Calculated properties

According to optB88-vdW//r2SCAN+rVV10, the reaction [C6H17N2Si]* + Hf(NEtMe)4 → NEtMe* + [C6H17N2Si]Hf(NEtMe)3* (Hf(NEtMe)4 = tetrakis(ethylmethylamido)hafnium) at a full inhibitor layer of bis(dimethylamino)dimethylsilane (bound by SiMe2(NMe2)2 → SiC6H17N2* + ½ H2; 1.9 per nm²) on clean ruthenium (0001) surface (1.57 nm² cell) (remark: not checked against measurements; from a constrained structure, not a true saddle) has an apparent activation energy relative to the separated reactants of 2.22 eV and an activation barrier from the adsorbed state of 3.28 eV.
At the optB88-vdW//r2SCAN+rVV10 level, the reaction O-[C4H12NSi]* + AlMe2(OiPr) → O-AlMe(OiPr)* + [C4H12NSi]Me (AlMe2(OiPr) = isopropoxodimethylaluminium) at a full inhibitor layer of bis(dimethylamino)dimethylsilane (bound by SiMe2(NMe2)2 + H* → SiC4H12N* + C2H7N; 2.1 per nm²) on a-SiO2 with a surface OH coverage of 4.1 per nm² (1.45 nm² cell) (remark: not checked against measurements; one patch of a glass that a learned potential made; the slab has a lower form) shows an apparent activation energy relative to the separated reactants of 0.54 eV, an activation barrier from the adsorbed state of 2.00 eV, a reaction energy to the adsorbed products, relative to the separated reactants of -1.59 eV and a ΔE_rxn (separated reactants → separated products) of -0.23 eV.
According to rev-vdW-DF2//r2SCAN+rVV10, the reaction N-H* + HfCl4 → N-HfCl3* + HCl at a full inhibitor layer of 2,2,6,6-tetramethyl-3,5-heptanedione (enol) (bound by Hthd + NH2* → C11H19O2* + NH3; 1.7 per nm²) on a-Si3N4 with an areal density of 4.3 per nm² for NH2 and 4.3 per nm² for NH (1.16 nm² cell) (remark: not checked against measurements; a higher saddle may lie on the way; its edge-sharing tetrahedra may be unusually reactive; one patch of a glass that a learned potential made; the slab has a lower form) has an apparent activation energy relative to the separated reactants of 2.44 eV, an activation barrier from the adsorbed state of 2.80 eV and a shift of the transition-state energy by the inhibitor, inhibited less uninhibited surface, each at its best site of 3.51 eV.
At the r2SCAN+rVV10 level, the reaction [CH2O]* + Hf(MeCp)2Me(OMe) → Me* + [CH2O]Hf(MeCp)2(OMe)* (Hf(MeCp)2Me(OMe) = methoxo(methyl)bis(methylcyclopentadienyl)hafnium) at a full inhibitor layer of trimethoxy(propyl)silane (bound by Si(nPr)(OMe)3 → SiC5H13O2* + CH2O* + ½ H2; 2.0 per nm²) on clean tungsten (110) surface (1.48 nm² cell) (remark: not checked against measurements; from a constrained structure, not a true saddle) shows an apparent activation energy relative to the separated reactants of 0.76 eV and an activation barrier from the adsorbed state of 1.88 eV.